{"formula": "Si₂Ge₃C", "sg": "Imm2", "case": "(001) biaxial strain, ε = +0.5%", "xc": "MACE-MPA-0 (machine-learned potential)", "lowest zone-centre optic mode frequency (negative when imaginary) [cm⁻¹]": 100.3}
{"formula": "La₂SbTe", "sg": "R3̄m", "xc": "HSE06", "lowest zone-centre optic mode frequency (negative when imaginary) [cm⁻¹]": 95.95}
{"formula": "MgLuCu₂", "sg": "Fm3̄m", "xc": "LDA", "lowest zone-centre optic mode frequency (negative when imaginary) [cm⁻¹]": 97.72}
{"formula": "KNa₃Pt₂H₄", "sg": "P4̄m2", "xc": "PBEsol", "lowest zone-centre optic mode frequency (negative when imaginary) [cm⁻¹]": 54.77}
{"formula": "V₅Pt", "sg": "Cmmm", "case": "with the lattice vectors of V₅Ni", "xc": "HSE06", "lowest zone-centre optic mode frequency (negative when imaginary) [cm⁻¹]": 156.0}
{"formula": "Na₂Li₂SrP₂", "sg": "R3̄m", "xc": "MACE-MPA-0 (machine-learned potential)", "lowest zone-centre optic mode frequency (negative when imaginary) [cm⁻¹]": 93.79}
{"formula": "Pt₂CuAl₃", "sg": "P3̄m1", "xc": "PBEsol", "lowest zone-centre optic mode frequency (negative when imaginary) [cm⁻¹]": 58.31}
{"formula": "Cu2TiAs2", "sg": "P-3m1", "case": "on the lattice of Cu2HfAs2", "xc": "PBEsol", "lowest zone-centre optic mode frequency (negative when imaginary) [cm⁻¹]": 80.44}
{"formula": "4H-Ag", "sg": "P63/mmc", "case": "+2% biaxial strain in the (0001) plane, other dimensions held", "xc": "LDA", "lowest zone-centre optic mode frequency (negative when imaginary) [cm⁻¹]": 54.34}
{"formula": "Zr₂Ge", "sg": "P4/nmm", "xc": "r2SCAN", "lowest zone-centre optic mode frequency (negative when imaginary) [cm⁻¹]": 109.9}
{"formula": "TiNI", "sg": "P4/nmm", "xc": "rVV10", "lowest zone-centre optic mode frequency (negative when imaginary) [cm⁻¹]": -66.23}
{"formula": "Ga₃AlN₄", "sg": "R3m", "case": "uniaxial strain ∥ [112̄0]: +1.6%, transverse dimensions constant", "xc": "HSE06", "lowest zone-centre optic mode frequency (negative when imaginary) [cm⁻¹]": 108.7}
{"formula": "BeMg₃TeS₃", "sg": "R3m", "xc": "PET-MAD-S 1.6 (machine-learned potential)", "lowest zone-centre optic mode frequency (negative when imaginary) [cm⁻¹]": 102.2}
{"formula": "BiNbO4", "sg": "I41/amd", "xc": "PET-OMAD-S (machine-learned potential)", "lowest zone-centre optic mode frequency (negative when imaginary) [cm⁻¹]": 42.98}
{"formula": "Au3Cu5", "sg": "Cmmm", "case": "at 9 GPa", "xc": "PET-MAD-S 1.6 (machine-learned potential)", "lowest zone-centre optic mode frequency (negative when imaginary) [cm⁻¹]": 66.97}
{"formula": "Fr2WOCl5", "sg": "I4mm", "xc": "r2SCAN", "lowest zone-centre optic mode frequency (negative when imaginary) [cm⁻¹]": 26.31}
{"formula": "In₂Al₄P₃As₃", "sg": "P3m1", "xc": "HSE06", "lowest zone-centre optic mode frequency (negative when imaginary) [cm⁻¹]": 38.51}
{"formula": "Ti8Hg", "sg": "I4/mmm", "xc": "r2SCAN", "lowest zone-centre optic mode frequency (negative when imaginary) [cm⁻¹]": 105.3}
{"formula": "Zr5VAu2", "sg": "P-4m2", "xc": "PET-OMat-S (machine-learned potential)", "remark": "not the ground state", "lowest zone-centre optic mode frequency (negative when imaginary) [cm⁻¹]": 81.45}
{"formula": "GdAsO4", "sg": "I41/amd", "case": "+3.38% shear strain between [110] and [001]", "xc": "r2SCAN", "lowest zone-centre optic mode frequency (negative when imaginary) [cm⁻¹]": 87.80}
{"formula": "CsKH2I4", "sg": "I422", "case": "at 2 GPa", "xc": "HSE06", "lowest zone-centre optic mode frequency (negative when imaginary) [cm⁻¹]": 15.59}
{"formula": "GaGe₂Sb", "sg": "I4̄2d", "xc": "PET-OMat-S (machine-learned potential)", "lowest zone-centre optic mode frequency (negative when imaginary) [cm⁻¹]": 55.59, "mean κ_lat (T = 300 K) [W/mK]": 13.49, "in-plane (⊥ c) lattice thermal conductivity at 300 K [W/mK]": 13.81, "κL along the c axis at 300 K [W/mK]": 12.86, "directionally averaged lattice thermal conductivity at 300 K without isotope scattering [W/mK]": 13.88}
{"formula": "CaPdRuGe₂", "sg": "I4̄m2", "xc": "r2SCAN", "lowest zone-centre optic mode frequency (negative when imaginary) [cm⁻¹]": 140.3}
{"formula": "Ti₂N", "sg": "Pmmn", "xc": "PBEsol", "lowest zone-centre optic mode frequency (negative when imaginary) [cm⁻¹]": 154.5}
{"formula": "BSi2As", "sg": "I-42d", "case": "+0.75% biaxial strain in the (001) plane", "xc": "r2SCAN", "lowest zone-centre optic mode frequency (negative when imaginary) [cm⁻¹]": 158.5}
{"formula": "Cs2Na2OAt2", "sg": "I4/mmm", "xc": "r2SCAN", "lowest zone-centre optic mode frequency (negative when imaginary) [cm⁻¹]": -87.35, "mean high-frequency relative permittivity": 3.373, "directionally averaged long-wavelength refractive index": 1.837}
{"formula": "WCo₃Al₂", "sg": "P4/mmm", "xc": "r2SCAN", "lowest zone-centre optic mode frequency (negative when imaginary) [cm⁻¹]": 125.5}
{"formula": "Hf₂SnS₂Se₄", "sg": "P3m1", "xc": "rVV10", "lowest zone-centre optic mode frequency (negative when imaginary) [cm⁻¹]": 17.60}
{"formula": "Fe₃Si", "sg": "Fm3̄m", "case": "uniaxial strain ∥ [110]: -2.4%", "xc": "PBEsol", "lowest zone-centre optic mode frequency (negative when imaginary) [cm⁻¹]": 264.9}
{"formula": "Ta₄Mo", "sg": "R3̄m", "xc": "r2SCAN", "lowest zone-centre optic mode frequency (negative when imaginary) [cm⁻¹]": 124.0}
{"formula": "SrPtGe₃", "sg": "I4mm", "xc": "r2SCAN", "lowest zone-centre optic mode frequency (negative when imaginary) [cm⁻¹]": 92.74}
{"formula": "VIr₅", "sg": "P4/mmm", "case": "with the lattice vectors of VPt₅", "xc": "MACE-MPA-0 (machine-learned potential)", "lowest zone-centre optic mode frequency (negative when imaginary) [cm⁻¹]": 53.89}